First-principles data

crystal, symmetry, functional, remark, effective mass of electrons [m0]
Rb3PTe4, I-43m, DFT-PBEsol, -, 0.54
ordered Bi2S1.5Se0.5Te, R3m, HSE06+D3(BJ), -, 0.98
NaInF2Cl2, P4/mmm, DFT-PBEsol, -, 0.35
CsRbPdH4, P-4n2, optB86b-vdW, -, 1.09
ordered Sc0.5In0.5N, R-3m, BLYP, -, 0.22
Cs3RbTlBr5, P1, DFT-HSE06, doubtful, 0.74
strontium gallium sulfide (SrGa2S4), I422, optB88-vdW, -, 0.42
CuAgSe4O10, P-1, r²SCAN+D3(BJ), doubtful, 1.32